Computed values

crystal & system & method & remark & Ga 1s BE shift (initial state only) vs. mean Ga BE of the defect-free film [eV] & ΔE$_{B}$(Ga 1s, initial state) with respect to the same site in the defect-free cell [eV] \\
\hline
amorphous Ga-Zn-O with Ga:Zn = 5:1 & Ga atom (bonded to 5 O; to 4 O without the defect; 3.84 Å from the defect) at an O vacancy (charge +2; the missing O was bonded to 3 Ga; nearest metals Ga at 1.8 Å, Ga at 1.9 Å, Ga at 2.6 Å, Ga at 3.2 Å and Ga at 3.3 Å) & r2SCAN & not checked against measurements; a learned potential made the glass; includes a lasting rearrangement of the glass; without the cell's charged background, about 0.2 eV higher per unit of positive charge; with the core hole its sign may differ & 0.20 & 0.20 \\
amorphous Ga-Zn-O with Ga:Zn = 2:1 & Ga atom (bonded to 4 O; 3.89 Å from the defect) at an O vacancy (charge +2; the missing O was bonded to 2 Ga and 1 Zn; nearest metals Ga at 2.0 Å, Ga at 2.4 Å, Zn at 2.9 Å, Ga at 3.0 Å and Zn at 3.7 Å) & r2SCAN & not checked against measurements; a learned potential made the glass; includes a lasting rearrangement of the glass; without the cell's charged background, about 0.2 eV higher per unit of positive charge; with the core hole its sign may differ & 0.58 & 0.21 \\